Q: What does MACE-MPA-0 (machine-learned potential) give for Ti4IrCu3 in P4/mmm?
A: The formation energy per atom is -0.27 eV per atom.

Task: estimate the DFT-PBE result for Mn5S4Se in R3m.
Answer: formation energy per atom -0.55 eV per atom

Task: estimate the DFT-PBE result for In2GaAlAs4 in R3m.
Answer: formation energy per atom -0.30 eV per atom

Q: What does MACE-MPA-0 (machine-learned potential) give for PbSc2NbO6 in R32?
A: The formation energy per atom is -2.64 eV per atom.

Q: What does PET-MAD-S 1.6+D3(BJ) (machine-learned potential) give for HfPtS4 in P2/m?
A: The formation energy per atom is -1.12 eV per atom.

Q: What does vdW-DF give for inverse spinel MgGa2O4 in Imma?
A: The formation energy per atom is -2.23 eV per atom.

Task: estimate the DFT (LDA) result for Ge2Sn in I4/mmm (remark: doubtful: it includes the strain energy of another functional's geometry).
Answer: formation energy per atom 0.22 eV per atom

Q: What does DFT-PBEsol give for a freestanding sheet of Li3ScGa2S6?
A: The formation energy per atom is -1.04 eV per atom.

Task: estimate the MACE-MPA-0 (machine-learned potential) result for Li2TaNbSe6 in R3.
Answer: formation energy per atom -0.73 eV per atom

Q: What does PET-MAD-S 1.6 (machine-learned potential) give for Zn3SSeTe in P3m1?
A: The formation energy per atom is -0.78 eV per atom.

Task: estimate the AM05 result for Mn2PtNi5 in P4/mmm.
Answer: formation energy per atom -0.13 eV per atom

Task: estimate the AM05 result for Hf3W3Ga2 in R32 (remark: doubtful: it includes the strain energy of another functional's geometry).
Answer: formation energy per atom 0.02 eV per atom

Q: What does PW91 give for cubic cuprous selenide?
A: The formation energy per atom is 0.10 eV per atom.
Measurements on it find a formation enthalpy of -55 kJ/mol, or -0.19 eV/atom (α cubic).

Task: estimate the DFT-PBEsol result for Mn2NiGaN in P4/mmm.
Answer: formation energy per atom -0.37 eV per atom

Q: What does SCAN give for Ga3AlP3Sb in P3m1?
A: The formation energy per atom is -0.33 eV per atom.

Q: What does DFT-PBE give for Ba4ZnCdSn2 in R-3m?
A: The formation energy per atom is -0.51 eV per atom.

Task: estimate the AM05 result for In4Sb3P in P-43m.
Answer: formation energy per atom -0.09 eV per atom

Q: What does revTPSS give for BeSnAs2 in R3m?
A: The formation energy per atom is -0.12 eV per atom.

Task: estimate the DFT-PBE result for Mn6AlGe in P4/mmm (remark: not the ground state).
Answer: formation energy per atom -0.04 eV per atom

Task: estimate the DFT-PBEsol result for Ag5InAsO6 in P312.
Answer: formation energy per atom -0.71 eV per atom

Q: What does PET-OMat-S (machine-learned potential) give for A15 Nb3Ge in Pm-3n?
A: The formation energy per atom is -0.29 eV per atom.

Q: What does DFT-PBE give for Sn2CGe in P3m1?
A: The formation energy per atom is 0.65 eV per atom.

Q: What does PBE+D3(BJ) give for GaAlN2 in R3m?
A: The formation energy per atom is -1.01 eV per atom.

Task: estimate the DFT-PBE result for WMoGe2Si2 in P4mm.
Answer: formation energy per atom -0.19 eV per atom